baddeleyite (ZrO2), substitutional Cu on the Zr site, charge 0, spin 1/2, about C1 symmetry, nucleus: Zr with 7 O at 2.04 to 2.27 Å, 4.74 Å from the atom with the most spin / PBEsol on HSE06 geometries (remark: not checked against measurements) / ⁹¹Zr nuclear quadrupole coupling constant (NQCC): -38.4 MHz